Simulation summary

We ran LAK on r2SCAN geometries on an O atom (of a hydroxyl; neighbours Ga at 1.83 Å (which has 4 O), In at 2.18 Å (5 O); H at 0.986 Å; 0.99 Å from the defect) at interstitial H (charge +1; as a hydroxyl; nearest metals Ga at 2.3 Å, Ga at 2.5 Å, Zn at 2.6 Å, In at 2.7 Å and Zn at 3.2 Å) in amorphous In-Ga-Zn oxide (In:Ga:Zn = 2:2:1) (remark: such values missed their lab check; a learned potential made the glass) and found that its quadrupole coupling C_Q of ¹⁷O is 5.85 MHz and its field-gradient asymmetry η is 0.88.
We ran r2SCAN+rVV10 on MoO2Cl2 adsorbed on a bare RuAl(110) slab (coverage 1.00 per nm², reacted: split into MoOCl2 (on Al and Ru) and O (on Al and Ru), 1 Mo-O bond opened) (remark: this method missed its lab check; other products may be lower) and found that its reactive adsorption energy from the gas (negative if exothermic) is -3.42 eV.
When the gas-phase dissociative electron attachment e⁻ + CrO2(OH) → CrO2⁻ + OH is calculated with ωB97M-V//ωB97X-D3(BJ) (remark: not checked against measurements; unsure, as CCSD(T) disagrees; the double hybrid and the other functionals disagree), the thermochemical threshold energy at 0 K is 1.35 eV.
When S on Ru's site at the I1 stacking fault on (0001) in Ru [P63/mmc] is calculated with r2SCAN (remark: not checked against measurements; a lower structure may be missing), the segregation energy (on the site nearest the fault plane, negative if bound) is -0.398 eV.
We ran r2SCAN ΔSCF on r2SCAN+rVV10 geometries on an N atom (in C2H6N; bonded to 2 C, and to C of the surface) of reacted Sn(NMe2)4 (split into C4H12N2Sn (with no bond to the surface), C2H6N (on Si) and C3H9N (with CH3 from the slab, with no bond to the surface)) on (101)-oriented α-cristobalite SiO2 with surface concentrations of 2.4 × 10¹⁴ OSi(CH3)3/cm² and 2.4 × 10¹⁴ OH/cm² (surface coverage 0.61 nm⁻²) (remark: its lab check passed, but had no case like this; one of several forms of this termination; other products may be lower) and found that its core-level N 1s binding energy (from the vacuum level of the adsorbate-free surface, calibrated to one measured line) is 404.46 eV.
We ran rev-vdW-DF2//r2SCAN+rVV10 on initially clean Al(110) after adsorption of 8.9 O atoms per nm² (0.90 nm² surface cell) (remark: a rebuilt layer, which a real surface needn't reach; r2SCAN+rVV10 missed its lab check on level shifts) and found that its work function is 4.34 eV and its change in work function from the unmodified surface is 0.08 eV.
When a copper interstitial defect in alpha-aluminum(III) oxide (at the global minimum of its migration energy profile) is calculated with PBEsol (remark: the supercell may bias an open shell's anisotropy; not checked against measurements), the lowest principal value of the elastic dipole (positive if it expands the crystal) (charge +2, Fermi level at the valence band top) is 6.4 eV, the middle principal value of the elastic dipole (positive if it expands the crystal) (charge +2, Fermi level at the valence band top) is 10.2 eV and the highest principal value of the elastic dipole (positive if it expands the crystal) (charge +2, Fermi level at the valence band top) is 35.2 eV.
When a vacancy of Te in free-standing monolayer 2H-WTe2 is calculated with rev-vdW-DF2 (remark: such values missed their lab check), the transition level above valence band (+2/0) is -0.60 eV, the transition level below conduction band (+2/0) is 1.70 eV, the transition level relative to the vacuum level (+2/0) is -5.50 eV, the transition level above valence band (0/-1) is 1.16 eV, the transition level below conduction band (0/-1) is -0.06 eV and the transition level relative to the vacuum level (0/-1) is -3.74 eV.